Simulation summary

According to PBEsol on HSE06 geometries, B on Si's site next to a vacancy of N in β-Si3N4 in P63/m (charge -1, spin 1/2, on the N site with 3 Si at a mean 1.73 Å, about Cs symmetry, nucleus: B with 3 N at 1.47 to 1.50 Å, part of the defect, 3.37 Å from the atom with the most spin) (remark: this charge is never the stable one) has an isotropic ¹¹B hyperfine coupling a of 0.76 MHz, an axial ¹¹B hyperfine coupling b (A∥ = a + 2b) of 0.92 MHz, a quadrupole coupling eQVzz/h of ¹¹B of 3.04 MHz and a net spin on the atom (in its Voronoi cell) of 0.013 electrons.

At the r2SCAN on HSE06 geometries level, interstitial boron (B(i)) in BN (boron nitride) in F-43m (charge 0, spin 1/2, about C2v symmetry, nucleus: B with 4 N at 1.52 to 1.57 Å, 3.55 Å from the atom with the most spin, mean of 4 alike) (remark: in a test radical the isotropic part was over 25% off the all-electron value) shows an isotropic ¹¹B hyperfine coupling a of 5.31 MHz and an axial ¹¹B hyperfine coupling b (A∥ = a + 2b) of 0.86 MHz.

At the HSE06 level, a fluorine dopant on an oxygen site neighboring a boron dopant on a silicon site (F(O)–B(Si)) in α-quartz silica in P3_221 (charge -1, spin 1/2, about C1 symmetry, nucleus: B with 3 O at 1.43 to 1.44 Å and 1 F at 1.48 Å, part of the defect, 3.45 Å from the atom with the most spin) (remark: this charge is never the stable one; in a test radical the isotropic part was over 25% off the all-electron value) shows an isotropic ¹¹B hyperfine coupling a of 4.90 MHz and an axial ¹¹B hyperfine coupling b (A∥ = a + 2b) of 1.48 MHz.

According to DD-PBE0 on HSE06 geometries, interstitial B in monoclinic HfO2 in P21/c (charge +2, spin 1/2, about C1 symmetry, nucleus: B with 3 O at 1.44 to 1.48 Å and 3 Hf at 2.60 to 2.71 Å, part of the defect and with the most spin) (remark: this charge is never the stable one) has an isotropic ¹¹B hyperfine coupling a of 287 MHz, an axial ¹¹B hyperfine coupling b (A∥ = a + 2b) of 29.6 MHz and a net spin on the atom (in its Voronoi cell) of 0.497 electrons.

At the HSE06 level, interstitial oxygen neighboring a boron dopant on a carbon site (O(i)–B(C)) in 4H-silicon carbide (4H polytype, charge +2, spin 1/2, on the quasi-cubic site of C, about Cs symmetry, nucleus: B with 1 O at 1.32 Å and 2 Si at 1.96 Å, part of the defect and with the most spin) (remark: in a test radical the isotropic part was over 25% off the all-electron value) shows an isotropic ¹¹B hyperfine coupling a of -20.4 MHz and an axial ¹¹B hyperfine coupling b (A∥ = a + 2b) of 27.1 MHz.

At the HSE06 level, an aluminum monovacancy neighboring a boron dopant on an aluminum site (V(Al)–B(Al)) in AlN (aluminum nitride) (charge 0, spin 3/2, about C1 symmetry, nucleus: B with 4 N at 1.59 to 1.67 Å, part of the defect, 1.59 Å from the atom with the most spin) (remark: in a test radical the isotropic part was over 25% off the all-electron value) shows an isotropic ¹¹B hyperfine coupling a of -7.66 MHz and an axial ¹¹B hyperfine coupling b (A∥ = a + 2b) of 0.89 MHz.